Crystal; Case; Functional; Remark; Shortest Pt-Pt internuclear distance in the cluster [Å]; d_min(N_surf) [Å]; net Bader charge of the cluster [e]; Hirshfeld net spin population N↑ − N↓ of the cluster [μ_B]; Cluster–support adhesion energy, E_adh (gas-phase cluster fixed in the adsorbed geometry as reference, positive for binding) [eV]
Pt_3/θ-TaN(0001):NH (1 ML, on the next N sites); lowest-energy 3D or upright configuration; DFT-PBEsol; an idealized termination; 2.42; 2.10; -0.17; 0.0; 2.72